[RPBE] F diffusion along the coincidence interface of W(001) with TiN(001), matched at 8:9 surface cells, rotated by 45°, TiN strained by -0.2% and -0.2% (remark: the same calculation in r2SCAN missed its lab check; an idealized interface): excess energy of F on a substitutional site over the most favorable F configuration there = 0.00 eV, relative stability of the F_W–V_W pair (energy above the most stable F state there) = 0.45 eV, energy of interstitial F above the most favourable F configuration there = 0.13 eV
[PBEsol] F diffusion along the Σ9 (221)[1-10] symmetric tilt grain boundary in fcc Ir (remark: the same calculation in r2SCAN missed its lab check): excess energy of F on a substitutional site over the most favorable F configuration there = 0.00 eV, relative stability of the F_Ir–V_Ir pair (energy above the most stable F state there) = 1.25 eV, energy of interstitial F above the most favourable F configuration there = 1.14 eV